Computed values

formula, symmetry, system, functional, result
B2NP, P3m1, -1% uniaxial strain along [1-100], DFT (PBEsol), cell volume per atom 8.6 A^3/atom
TaMo5, P2/m, "+3% uniaxial strain along [010], other dimensions held", DFT (LDA), mean nearest-neighbour (NN) spacing 2.681 angstrom; shortest Mo–X distance (X in the first shell) 2.651 angstrom; longest Mo bond length in the first coordination shell 3.189 angstrom